With WC, we obtain for W-site Bi (Bi_W) (4-fold site) in monoclinic lanthanum(III) tungstate (La2W3O12) [No. 15] (1-in-6 replacement) a total magnetization of the cell of 1 μ_B and a largest local magnetic moment (spin contribution) of 0.224 μ_B.